compound, system, method, remark, result
amorphous HfO2 with 6.7 OH per nm², "(cyclopentadienyl)trimethoxohafnium adsorbed on a full inhibitor layer of butanethiol (bound by BuSH + OH* → C4H9S* + H2O; 3.3 per nm²), less one molecule per cell,, 1.19 nm² cell", transition-state theory on HSE06-D3(BJ)//r2SCAN+rVV10, not checked against measurements; one patch of a glass that a learned potential made; with estimated vibrations, "Arrhenius activation energy E_a,des for desorption of the intact molecule, T = 250 °C 1.52 eV; log10 of the molecular desorption rate constant in s⁻¹ at 150 °C 3.7; log10 of the molecular desorption rate constant in s⁻¹ at 250 °C 7.2; log10 of the molecular desorption rate constant in s⁻¹ at 350 °C 9.5"
"TiN (100), bare", "H2 adsorbed on a full inhibitor layer of trimethoxy(phenyl)silane (bound by SiPh(OMe)3 → SiC8H11O2* + CH3O*; 1.1 per nm²), 1.78 nm² periodic slab, gas held at 10 Pa", transition-state theory on r2SCAN+rVV10, this method missed its lab check on layers' densities and losses, "log10 of the equilibrium site occupancy (fraction of sites) by the intact molecule at 250 °C, neglecting reactions -8.7"
clean ruthenium (0001) surface, "reaction Ru(EtCp)2 → C14H17Ru* + H* (by C-H scission; Ru(EtCp)2 = bis(ethylcyclopentadienyl)ruthenium) at a full inhibitor layer of phenylphosphonic acid (bound by PhPO3H2 → PC6H6O3* + ½ H2; 1.9 per nm²), 1.57 nm² periodic slab, gas held at 10 Pa", transition-state theory on rev-vdW-DF2//r2SCAN+rVV10, not checked against measurements; assumes that the H is carried off; with estimated vibrations, "log10(net TOF / s⁻¹) at 150 °C, without competing reactions -11.1; log10(net TOF / s⁻¹) at 250 °C, without competing reactions -9.3; log10(net TOF / s⁻¹) at 350 °C, without competing reactions -8.0"